## AlTi₄GeC₂ (P-6m2)
DFT-r2SCAN results
Ge 4p PDOS per atom integrated over occupied states: 2.9
centre of gravity of the occupied Ge 4p states with respect to the Fermi energy: -3.26 eV
C 2p PDOS per atom integrated over occupied states: 3.4
centre of gravity of the occupied C 2p states with respect to the Fermi energy: -3.56 eV

## C₈H₁₁N₃O₆S (P-1)
r²SCAN+rVV10 shifted to the HSE06 gap results
refractive index extrapolated to infinite wavelength: 1.70
high-frequency dielectric constant ε_∞: 2.90
refractive index n (λ = 589 nm): 1.74
long-wavelength birefringence: 0.241
birefringence (λ = 589 nm): 0.277
V_d: 25

## Ba2ZnAs2 (Cmc21)
r²SCAN+rVV10 shifted to the HSE06 gap results
computed absorption onset energy minus bandgap: 0.59 eV
direct absorption edge (α = 10 μm⁻¹): 1.84 eV
α_dir(589 nm): 15 per μm
ideal solar conversion efficiency of a 0.5 micron thick PV cell without phonon-assisted absorption: 15.2 %

## Ga₂AuBa₂ (C2/c)
DFT-r2SCAN results
R at λ = 450 nm: 48 %
R at λ = 550 nm: 48 %
R at λ = 633 nm: 51 %
R at λ = 650 nm: 51 %

## C₁₅H₁₄O₆ (P2₁)
r²SCAN+rVV10 results
E(VB) − E(VB−1): 0.00 eV

## AuIrY₂ (Fm-3m)
DFT-r2SCAN results
mean Bader atomic volume of yttrium: 14.6 Å^3
mean Bader atomic volume of iridium: 29.6 Å^3
mean Bader atomic volume of gold: 26.8 Å^3

## Hf2Ni21B6 (Fm-3m)
DFT-r2SCAN results
unscreened plasma energy of the conduction electrons: 3.09 eV
lowest bulk plasmon energy: 9.70 eV
quasi-static Q_LSPR (−ε_1/ε_2) at 633 nm: 0.04
solar absorptivity of the opaque material: 41 %
light transmittance τ_v of a 10 nm layer: 24 %
average interband ε₂ between 800 and 2500 nm: 47

## Mg2InSn3 (P4/mmm)
DFT-r2SCAN results
plasma frequency: 7.78 eV
rms Fermi velocity ⟨v_F²⟩^(1/2): 11.7 ×10⁵ m/s
bulk resistivity × electron mean free path: 10.1 ×10⁻¹⁶ Ω m²
lowest plasma frequency ω_p: 6.11 eV
highest plasma frequency ω_p in any direction: 8.49 eV
ρ_0λ along the best axis: 8.83 ×10⁻¹⁶ Ω m²